HSE06 gives zinc-blende SnGe (pressurized to 2 GPa) (remark: doubtful) a calculated bandgap of 0.28 eV.

BLYP predicts that V2CGe (R3m) has a volume per atom of 12.4 Å3/atom.

r²SCAN+D3(BJ) gives Hf2TiTe6 (P-3m1) (remark: without LO-TO splitting) an ω_max(Γ) of 254 1/cm.

PBEsol gives LaLu2NO2 (P-3m1) an electrical resistivity at 300 K of 13.1 μΩ cm.